Computed values

Task: estimate the r²SCAN result for Ru-99 Mossbauer data on RuLa2Ca (space group C2/m, #12).
Answer: δ(Ru) relative to metallic Ru 0.13 mm/s, electric quadrupole interaction parameter eQV_zz for ruthenium -1.13 mm/s, Ru-site Vzz -14.6 ×10²¹ V/m² and (Vxx − Vyy)/Vzz at the Ru site 0.24

Task: estimate the r²SCAN result for Ru-99 Mossbauer data on Ru2MnTa (space group P4/mmm, #123).
Answer: δ(Ru) relative to metallic Ru -0.11 mm/s, electric quadrupole interaction parameter eQV_zz for ruthenium -0.33 mm/s, Ru-site Vzz -4.23 ×10²¹ V/m² and (Vxx − Vyy)/Vzz at the Ru site 0.56

Task: estimate the r²SCAN result for Ru-99 Mossbauer data on Heusler AlTiRu2 (space group Fm-3m, #225).
Answer: δ(Ru) relative to metallic Ru -0.23 mm/s and electric quadrupole interaction parameter eQV_zz for ruthenium 0.00 mm/s

Task: estimate the r²SCAN result for Ru-99 Mossbauer data on Sn2Ru3S2 (space group R-3m, #166).
Answer: δ(Ru) relative to metallic Ru -0.54 mm/s, electric quadrupole interaction parameter eQV_zz for ruthenium -0.57 mm/s, Ru-site Vzz -7.30 ×10²¹ V/m² and (Vxx − Vyy)/Vzz at the Ru site 0.20

Q: What does r²SCAN give for the 99Ru Mössbauer spectrum of CaRu(PO4)2 (space group C2/m)?
A: The δ(Ru) relative to metallic Ru is -0.32 mm/s, the electric quadrupole interaction parameter eQV_zz for ruthenium is -1.32 mm/s, the Ru-site Vzz is -17.1 ×10²¹ V/m² and the (Vxx − Vyy)/Vzz at the Ru site is 0.78.

Q: What does r²SCAN give for Ru-99 Mossbauer data on RuCrVNb (space group P4mm, #99)?
A: The δ(Ru) relative to metallic Ru is 0.08 mm/s, the electric quadrupole interaction parameter eQV_zz for ruthenium is -0.09 mm/s, the Ru-site Vzz is -1.20 ×10²¹ V/m² and the (Vxx − Vyy)/Vzz at the Ru site is 0.00.

Task: estimate the r²SCAN result for Ru-99 Mossbauer data on Ru3CuO12 (space group R3c, #161).
Answer: δ(Ru) relative to metallic Ru 0.87 mm/s, electric quadrupole interaction parameter eQV_zz for ruthenium 0.56 mm/s, Ru-site Vzz 7.22 ×10²¹ V/m² and (Vxx − Vyy)/Vzz at the Ru site 0.33

Q: What does r²SCAN+rVV10 give for Ru-99 Mossbauer data on RuFeS2 (space group P-4m2, #115)?
A: The δ(Ru) relative to metallic Ru is -0.42 mm/s, the electric quadrupole interaction parameter eQV_zz for ruthenium is 0.11 mm/s, the Ru-site Vzz is 1.40 ×10²¹ V/m² and the (Vxx − Vyy)/Vzz at the Ru site is 0.00.